* the reaction Al(N(CH3)2)Br2* → AlBr2* + N(CH3)2* on Al-terminated D023-ZrAl3(110): harmonic transition-state theory on RPBE//rev-vdW-DF2 200 °C forward rate constant, log10(k/s⁻¹) 6.6, 300 °C forward rate constant, log10(k/s⁻¹) 7.9, 400 °C forward rate constant, log10(k/s⁻¹) 8.7, log10 of the backward rate constant in site⁻¹ s⁻¹ at 300 °C and unit coverages 5.8, log10 γ at 300 °C, γ = reaction probability per gas-surface collision 0.0
* dissociation of adsorbed CH3CH2I into adsorbed CH2CH2I and H on Cl-precovered Ru(0001) (5.9 Cl atoms per nm²), slab cell with a surface area of 1.02 nm²: harmonic transition-state theory on optB88-vdW//rev-vdW-DF2 (remark: the same calculation in rev-vdW-DF2 missed its lab check on clean surfaces' barriers; the barrier may be too high, as the path starts above the reactants' lowest state) 200 °C forward rate constant, log10(k/s⁻¹) 0.5, 300 °C forward rate constant, log10(k/s⁻¹) 2.5, 400 °C forward rate constant, log10(k/s⁻¹) 3.9, log10 of the backward rate constant in site⁻¹ s⁻¹ at 300 °C and unit coverages 8.2
* *RuF5 + *AlCl2 → *RuF4 + *AlCl2F on the mixed Al/Ru-terminated RuAl(110) surface: harmonic transition-state theory on RPBE//rev-vdW-DF2 log10 of the forward rate constant in site⁻¹ s⁻¹ at 200 °C and unit coverages 7.4, log10 of the forward rate constant in site⁻¹ s⁻¹ at 300 °C and unit coverages 8.2, log10 of the forward rate constant in site⁻¹ s⁻¹ at 400 °C and unit coverages 8.8, log10 of the backward rate constant in site⁻¹ s⁻¹ at 300 °C and unit coverages -5.3
* the reaction Rh(CH2CHCH2)3* → Rh(CH2CHCH2)2(CH2CHCH)* + H* on Rh(111) precovered with 3.8 NH per nm², 1.57 nm² cell: harmonic transition-state theory on rev-vdW-DF2 (remark: this method missed its lab check on clean surfaces' barriers; may be too fast, as any rise to the separated fragments isn't counted) 200 °C forward rate constant, log10(k/s⁻¹) 4.9, 300 °C forward rate constant, log10(k/s⁻¹) 6.4, 400 °C forward rate constant, log10(k/s⁻¹) 7.5
* splitting of surface-bound CH3CH2OH into surface-bound CH2CH2OH and H on the iridium (111) surface already carrying 1.9 ethylcyclopentadienyl ligands per square nanometer, slab cell with a surface area of 1.61 nm²: harmonic transition-state theory on rev-vdW-DF2 (remark: this method missed its lab check on clean surfaces' barriers) 200 °C forward rate constant, log10(k/s⁻¹) 3.0, 300 °C forward rate constant, log10(k/s⁻¹) 4.4, 400 °C forward rate constant, log10(k/s⁻¹) 5.4, log10 of the backward rate constant in site⁻¹ s⁻¹ at 300 °C and unit coverages 6.0
* reaction Co(Me-amd)2* → Co(Me-amd)* + Me-amd* on Si-terminated CoSi2(111) precovered with 8.1 Cl per nm², 1.49 nm² cell, Me-amd: N,N'-dimethylacetamidinate: harmonic transition-state theory on RPBE//rev-vdW-DF2 (remark: the surface itself rearranges; includes a transfer of charge that depends on the cell, and is probably overstated; the layer rearranges into a higher form than its reference, and a lower one may exist; only an estimate, as no saddle converged; may be too fast, as any rise to the separated fragments isn't counted) 200 °C forward rate constant, log10(k/s⁻¹) -39.2, 300 °C forward rate constant, log10(k/s⁻¹) -30.6, 400 °C forward rate constant, log10(k/s⁻¹) -24.5